Calculated properties

* glassy InGaZnO₄, In atom (bonded to 5 O; to 6 O without the defect; 2.81 Å from the defect) at an O vacancy holding one H (charge -1; as H on metal; the missing O was bonded to 1 In, 1 Ga and 1 Zn; nearest metals In at 1.5 Å, Ga at 1.6 Å, Ga at 2.6 Å, Ga at 3.5 Å and Ga at 3.6 Å): r2SCAN (remark: not checked against measurements; a learned potential made the glass; the structure isn't a minimum in HSE06; metals trap two of the electrons, and in HSE06 such forms are almost never as stable as charge +1; without the cell's charged background, about 0.2 eV higher per unit of positive charge; with the core hole its sign may differ) initial-state In 1s binding-energy shift (relative to its element's mean in the defect-free film) 0.36 eV, initial-state In 1s binding-energy shift (relative to the same atom without the defect) 0.32 eV